First-principles data

Task: estimate the PBEsol result for Zn5Hg2Se7 (space group R3m).
Answer: E_form -0.5 eV atom⁻¹

Task: estimate the HSEsol result for Li7Cu (space group C2/m).
Answer: calculated energy band gap 0.0 eV

Task: estimate the PBEsol result for SrZnS2O8 (space group P-3).
Answer: ρ 3.840 g/cc, ⟨dNN⟩ 1.638 Å, cell length a 4.906 Å, unit-cell parameter c 7.159 Å and mean Sr-site bond distance (CN = 12) 2.793 Å

Task: estimate the mBEEF result for tetragonal Mo2B (space group I4/mcm) (-1.5% biaxial strain in the (100) plane) (remark: doubtful: the k-mesh, or the interpolation on it, may be too coarse).
Answer: electronic DOS in a window of about ±0.2 eV centered on the Fermi energy 0.654 states/eV per atom

Task: estimate the HSEsol result for Ru2CoSi (space group F-43m) (in the Fe2CoSi lattice).
Answer: calculated energy band gap 0.0 eV

Q: What does BEEF-vdW give for Ti3SiB (space group Cmcm) (at 4 GPa)?
A: The calculated energy band gap is 0.0 eV.

Q: What does PBEsol give for NaLi2AcBi2 (space group P-3m1)?
A: The elastic constant C33 is 65.00 GPa, the elastic constant C44 is 30.56 GPa, the Poisson's ratio from the Hill-averaged bulk and shear moduli is 0.192, the longitudinal sound velocity vl (polycrystalline) is 3.216 km/s, the aggregate shear-wave velocity VS is 1.987 km/s and the θD from elastic constants is 218.8 K.

Task: estimate the r²SCAN result for Co2Pt2PdNi (space group P4mm) (-1.5% biaxial strain in the (001) plane).
Answer: net magnetic moment μ 1.0 Bohr magnetons per atom

Task: estimate the PBEsol result for Ru3Ag2Ni7 (space group P3m1).
Answer: average volume per atom 12 Å^3/atom

Task: estimate the MN12-SX result for YRu (space group Pm-3m) (-2.25% [111] uniaxial strain).
Answer: electronic DOS in a window of about ±0.2 eV centered on the Fermi energy 0.447 states/eV per atom and average Fermi velocity 9.925 10⁵ m/s

Q: What does LDA give for Nb7Ni (space group Im-3m)?
A: The average volume per atom is 16 Å^3/atom.

Q: What does PBEsol give for InAlB2P4 (space group P3m1)?
A: The E_form is 0.0 eV atom⁻¹.

Q: What does r²SCAN give for La2Pt3Ag3 (space group Amm2)?
A: The average volume per atom is 21 Å^3/atom.

Task: estimate the EAM (force field) result for Ta2Pt (space group I4/mmm) (remark: doubtful: it relaxed to a cell whose proportions differ from the given one's by over 8%).
Answer: average volume per atom 17 Å^3/atom

Q: What does r²SCAN give for CoPt6Sn (space group P4/mmm) (+2% biaxial strain in (001), no Poisson relaxation)?
A: The electronic DOS in a window of about ±0.2 eV centered on the Fermi energy is 0.717 states/eV per atom, the near-EF spin polarization is -10.57 %, the maximum atom-resolved spin moment is 2.456 μ_B, the strain energy per atom is 18.19 meV/atom and the average of the two in-plane principal stresses (tension taken as positive) is 8.878 GPa.

Task: estimate the SCAN result for rutile MoO2 (space group P42/mnm) (remark: doubtful: the cells may differ in a second way, such as a distortion that only some of them made, so their differences needn't come from the stated change).
Answer: net magnetic moment μ 0.7 Bohr magnetons per atom

Q: What does r²SCAN+D4 give for LiH3O2 (space group C2/m) (-1.5% biaxial strain in the (001) plane)?
A: The me* is 0.55 m_e.

Task: estimate the PET-MAD-S 1.6+D3(BJ) (machine-learned potential) result for Be2HgZn2Te5 (space group I-4m2) (remark: without LO-TO splitting).
Answer: highest Γ-point phonon frequency 470 cm^-1

Task: estimate the vdW-DF-cx result for CoPtTi2Si4 (space group Pm) (in the CoPtNi2Si4 lattice).
Answer: calculated energy band gap 0.0 eV

Task: estimate the PET-MAD-S 1.6+D3(BJ) (machine-learned potential) result for ZrSO (space group Pnma) (remark: without LO-TO splitting).
Answer: highest Γ-point phonon frequency 594 cm^-1

Task: estimate the LDA result for CaIn2CdCl6 (space group R3) (remark: doubtful: it includes the strain energy of another functional's geometry).
Answer: E_form -1.5 eV atom⁻¹

Q: What does HSE03 give for CsSnH (space group P21/m)?
A: The calculated lowest direct band-gap energy E_dir is 1.156 eV.

Q: What does PBEsol give for Cu2TiF6 (space group P-31m) (remark: doubtful)?
A: The static relative permittivity is 17.

Task: estimate the MS-B86bl result for Ni2Co5Cu (space group Cmmm) (on the lattice of Pt2Co5Cu).
Answer: net magnetic moment μ 1.3 Bohr magnetons per atom